Computed values

When triclinic C₁₀H₁₉N₂O₅P (P-1) is calculated with r2SCAN+rVV10, the ΔHf is -0.5 eV per atom.
We ran r²SCAN on hexagonal Zn₃Pd₂Y (P6/mmm) and found that its ΔHf is -0.7 eV per atom.
When monoclinic ThFeCl₆ (C2/c) is calculated with r2SCAN+U+rVV10, the ΔHf is -1.9 eV per atom.
We ran r2SCAN+U+rVV10 on Na2CuMnBr6 (P1) and found that its ΔHf is -1.2 eV per atom.
We ran r²SCAN on rhombohedral TcLi₈O₆ (R-3) and found that its ΔHf is -2.0 eV per atom.
We ran r2SCAN+U on monoclinic CeLiK₂Cl₆ (P2₁/c) and found that its ΔHf is -2.4 eV per atom.
We ran r2SCAN+rVV10 on orthorhombic CuCaBaTe₃ (Cmcm) and found that its ΔHf is -1.3 eV per atom.
When orthorhombic Pt₃CoNb₄ (Pmm2) is calculated with r²SCAN, the ΔHf is -0.5 eV per atom.